Computed values

SrMgPt₂Si₂ in P3̄m1 by r2SCAN meta-GGA -> volume per atom 19.2 Å³ per atom
TaAgGa₂ in P4/mmm, at the lattice parameters of TaCuGa₂ by GGA-PBEsol -> Debye temperature from elastic wave velocities 364.3 K
BaLaFe₂O₆ in P4/mmm by r2SCAN meta-GGA -> lattice constant a 3.927 angstrom, length of lattice vector c 7.797 angstrom, ρ_calc 6.683 g/cm^3, mean nearest-neighbour distance 2.108 angstrom
Ca₃Ag₂Zn₂P₄ in P3̄m1 by PET-OMat-S (machine-learned potential) -> C44 32.24 GPa, Hill-averaged Poisson ratio 0.261, speed of sound (longitudinal, polycrystalline) 5.114 km/s, speed of sound (shear waves, polycrystal) 2.908 km/s, Debye temperature from elastic wave velocities 350.9 K
C₆H₁₆Al₂Cl₄N₂ in P1̄ by HSE06+D3(BJ) -> volume per atom 11.2 Å³ per atom
In₂Ru in P4/mmm by SevenNet-0 (machine-learned potential) -> enthalpy of formation -0.11 eV atom⁻¹
C₄H₄I₂ in P1̄ by DFT-LDA -> computed direct gap E_g,dir 2.828 eV
USSe in Pnma, +1% strain applied along the [100] axis by HSE06 hybrid DFT -> maximum local spin moment 1.914 μ_B
MgPb₃S₄ in C2/m, +2% biaxial strain in (001), no Poisson relaxation by HSE06 hybrid DFT -> computed E_gap 1.50 eV
C₉H₇Sb₃ in P1̄ by r²SCAN+D3(BJ) (remark: doubtful: it includes the strain energy of another functional's geometry) -> enthalpy of formation 0.39 eV atom⁻¹
ScRh₄Al₃ in R3̄m by GGA-PBEsol -> lowest ω_opt(Γ) (< 0 if imaginary) 136.6 1/cm
Mg3LaSc2 in P4/mmm by revTPSS (remark: doubtful: it includes the strain energy of another functional's geometry) -> enthalpy of formation -0.04 eV atom⁻¹
calcium nickel nitride in P4/mmm, +0.8% strain applied along the [001] axis by r2SCAN meta-GGA -> ⟨ε_⊥⟩ -0.134 %
AuAgF₆ in P312 by AM05 (remark: doubtful: it includes the strain energy of another functional's geometry) -> enthalpy of formation -1.00 eV atom⁻¹
CrRuIrGa in R3m, -2% strain applied along the [11̄00] axis by r2SCAN meta-GGA -> computed E_gap 0.00 eV
Na₂PtC₆N₆ in P3̄1m, +1.5% biaxial strain in (0001), no Poisson relaxation by GGA-PBEsol -> ΔE vs. the undeformed cell 0.533 meV per atom, avg. in-plane stress (+ = tension) 0.529 GPa